First-principles data

Task: estimate the PBEsol result for neutral selenium on the nickel site in Ni₂TlSe₂ (space group No. 139) (supercell size: 25 atoms).
Answer: average DOS within approximately ±0.4 eV of the Fermi level 0.779 states/eV per atom